Q: What does rev-vdW-DF2 give for the transition state for diffusion of N into the Al-terminated θ-CuAl2(001) surface (the most weakly bound atom of an adsorbed layer of 5.5 N atoms/nm² (4 per cell), with the others left on the surface, between its most stable site up to 2.15 Å deep and that 2.15 to 5 Å deep)?
A: The maximal host-lattice displacement u_max produced jointly by all N atoms in the cell is 1.07 Å and the total strain energy of the substrate in the simulation cell, arising from all its N atoms is 1.96 eV.

Task: estimate the rev-vdW-DF2 result for interstitial nitrogen just below the tungsten (100) surface (1.2 N atoms/nm², lowest-energy site within 2.15 Å below the surface).
Answer: maximum host-atom displacement 0.66 Å and elastic strain energy stored in the host lattice 1.64 eV

Task: estimate the rev-vdW-DF2 result for Si/Rh(211) (stepped surface) (silicon coverage of 1.4 nm⁻², most stable position).
Answer: maximum host-atom displacement 0.17 Å and elastic strain energy stored in the host lattice 0.18 eV

Q: What does rev-vdW-DF2 give for the transition state for diffusion of O into the Pd(111) surface (the most weakly bound atom of an adsorbed layer of 10.1 O atoms/nm² (6 per cell), with the others left on the surface, between its most stable site on the surface and that up to 2.15 Å deep) (remark: the highest saddle may be that of a move along the surface; the saddle leads to a state with another adatom moved)?
A: The maximal host-lattice displacement u_max produced jointly by all O atoms in the cell is 1.03 Å and the total strain energy of the substrate in the simulation cell, arising from all its O atoms is 1.24 eV.

Q: What does rev-vdW-DF2 give for the Cl penetration TS at Al3Sc(111) (Al/Sc-terminated) (1.1 chlorine atoms per square nanometre, between its most stable site on the surface and its most stable site 2.15 to 4.3 Å down) (remark: the saddle leads to a state with a displaced host atom)?
A: The maximum host-atom displacement is 1.15 Å and the elastic strain energy stored in the host lattice is 2.93 eV.

Q: What does rev-vdW-DF2 give for Cl* on Co/Si-terminated CoSi2(110) (chlorine coverage of 1.2 nm⁻², most stable position)?
A: The maximum host-atom displacement is 0.14 Å and the elastic strain energy stored in the host lattice is 0.13 eV.

Q: What does rev-vdW-DF2 give for atomic H on the Si-terminated C49-TiSi2(021) surface (axes a < c < b, the most weakly bound atom of an adsorbed layer of 9.8 H atoms/nm² (8 per cell), with the others left on the surface, most stable site) (remark: the real surface would probably be partly covered by its own adatoms)?
A: The maximal host-lattice displacement u_max produced jointly by all H atoms in the cell is 0.78 Å and the total strain energy of the substrate in the simulation cell, arising from all its H atoms is 1.59 eV.

Q: What does rev-vdW-DF2 give for atomic C on the Ti(0001) surface (1.9 C atoms/nm², most stable site) (remark: magnetic, but relaxed without spin)?
A: The maximum host-atom displacement is 0.81 Å and the elastic strain energy stored in the host lattice is 0.91 eV.